Computed values

Within r²SCAN on r²SCAN+rVV10 geometries, a surface Al atom (bonded to 6 Al, and to Cl of the adsorbate; 0.3 Å above the adsorbate-free surface's top heavy atom) beside the adsorbed product of the step SiH2Cl* → SiH2* + Cl* (earlier: SiH2Cl2 dissociates at its bond to Cl) on adsorbate-free Al (111) facet (0.91 nm⁻² coverage) (remark: the product may have lower forms) is found to have an Al Bader charge (ground state) of 0.79 e and a Q_Bader of Al (final state, incl. core-hole charge) of -0.48 e.
A surface Al atom (bonded to 3 O, and to I of the adsorbate; 0.2 Å above the adsorbate-free surface's top heavy atom) beside intact adsorbed HI on bare α-Al2O3(0001) (coverage 0.73 per nm²) was studied in r²SCAN on r²SCAN+rVV10 geometries (remark: at best metastable, as a reacted form is lower), where its Al Bader charge (ground state) equals 2.44 e and its Q_Bader of Al (final state, incl. core-hole charge) equals 2.78 e.